DFT results

* tantalum nitride (10-10) [P-6m2] covered by lithium(100), lattice match 3: r²SCAN+rVV10 work of interfacial separation 1.77 J m-2, smallest cross-interface atomic separation 1.90 Å, contact potential difference -2.40 eV
* tetragonal barium titanate (100) covered by aluminum(100): r²SCAN+rVV10 (remark: this method failed a lab check: work of separation) work of interfacial separation 1.84 J m-2
* lead zirconate (001) covered by chromium(100): r²SCAN+rVV10 (remark: this method failed a lab check: work of separation) work of interfacial separation 2.47 J m-2
* R-3m Bi2Se3(0001) on Cmc21 ZrGeTe4(010): r²SCAN+rVV10 work of interfacial separation 0.193 J m-2, smallest cross-interface atomic separation 3.36 Å, interface dipole (ID) 0.190 eV
* magnesium selenide/indium arsenide heterojunction grown on InAs0.75P0.25(110): HSE06 + spin-orbit coupling (remark: this method failed a lab check: barrier for electrons) conduction-band offset (InAs minus MgSe) -1.20 eV
* NdZn(111) covered by LaZn5(0001): r²SCAN+rVV10 work of interfacial separation 2.80 J m-2, smallest cross-interface atomic separation 2.68 Å, contact potential difference 2.31 eV
* LiAlGe(100) covered by ZrRh3(100): r²SCAN+rVV10 smallest cross-interface atomic separation 2.41 Å, interface dipole (ID) 0.775 eV
* platinum digermanide (101) covered by TaRu(101): r²SCAN+rVV10 work of interfacial separation 3.55 J m-2, smallest cross-interface atomic separation 2.47 Å, contact potential difference -0.0293 eV
* CuAu3(110)/Sr3GeO(100) interface: r²SCAN+rVV10 with HSE06 band edges (remark: this method failed a lab check: a barrier's change between two metals on one substrate) n-type barrier height 0.708 eV, p-type barrier height -0.0505 eV
* tungsten diselenide (0001) covered by ScAlN2(010) [wurtzite (10-10)], lattice match 2: r²SCAN+rVV10 work of interfacial separation 0.693 J m-2, smallest cross-interface atomic separation 2.86 Å, interface dipole (ID) -0.522 eV
* Pm-3m YPd3(100) on Pnma BiCuS2(001): r²SCAN+rVV10 with HSE06 band edges (remark: this method failed a lab check: a barrier's change between two metals on one substrate) n-type barrier height 0.0315 eV, p-type barrier height 1.17 eV
* R-3m KYS2(10-14) on Pm-3m SrTiO3(110): r²SCAN+rVV10 work of interfacial separation 0.753 J m-2, smallest cross-interface atomic separation 2.25 Å, interface dipole (ID) -0.0901 eV
* NbZr on top of amorphous hafnium oxide: r2SCAN (remark: a learned potential made the glass; this method failed a lab check: effective work function on HfO₂) eWF 3.67 eV
* Pt3Si on top of amorphous alumina: r²SCAN with HSE06 band edges (remark: a learned potential made the glass; doubtful) p-type barrier height 3.32 eV
* HgCdTe2(001) [zincblende (100)] covered by hafnium(0001): r²SCAN+rVV10 smallest cross-interface atomic separation 2.76 Å, interface dipole (ID) 0.419 eV
* Im-3m Fe(100) on F-43m CdS(100), fit 2: r²SCAN+rVV10 (remark: this method failed a lab check: work of separation) work of interfacial separation 2.16 J m-2
* Cu6Sn5(110)/hexagonal boron nitride (0001) interface: r²SCAN+rVV10 with HSE06 band edges (remark: this method failed a lab check: a barrier's change between two metals on one substrate) n-type barrier height 2.23 eV, p-type barrier height 3.29 eV
* silver aluminum telluride (103) covered by RbLaO2(0001): r²SCAN+rVV10 work of interfacial separation 0.314 J m-2, smallest cross-interface atomic separation 3.36 Å, interface dipole (ID) -2.90 eV
* In0.9375Al0.0625As0.875Sb0.125/Al0.5Ga0.5Sb on GaSb(001): HSE06 + spin-orbit coupling conduction-band offset (Al0.5Ga0.5Sb minus In0.9375Al0.0625As0.875Sb0.125) 1.20 eV, valence-band offset (In0.9375Al0.0625As0.875Sb0.125 minus Al0.5Ga0.5Sb) -0.269 eV, theoretical band gap of In0.9375Al0.0625As0.875Sb0.125 0.250 eV, theoretical band gap of Al0.5Ga0.5Sb 1.18 eV
* NaUN2 (R-3m): r2SCAN crystal density 7.95 g/cm3, signed distance to the hull of all other phases (positive above) -105 meV per atom, cohesive energy 5.30 eV/atom
* RbTmS2(0001) covered by Cs2Se3(110): r²SCAN+rVV10 work of interfacial separation 0.391 J m-2, smallest cross-interface atomic separation 3.27 Å, interface dipole (ID) 1.97 eV
* R-3m MgAl2Se4(0001) on P213 RuSi(100): r²SCAN+rVV10 with HSE06 band edges valence-band offset (MgAl2Se4 minus RuSi) -1.04 eV, conduction-band offset (MgAl2Se4 minus RuSi) 0.219 eV
* cubic strontium zirconate (110) covered by yttrium monosilicide (010): r²SCAN+rVV10 smallest cross-interface atomic separation 2.17 Å, interface dipole (ID) -0.291 eV
* tantalum(110) covered by copper dialuminide (110): r²SCAN+rVV10 work of interfacial separation 3.91 J m-2, smallest cross-interface atomic separation 2.67 Å, contact potential difference -0.442 eV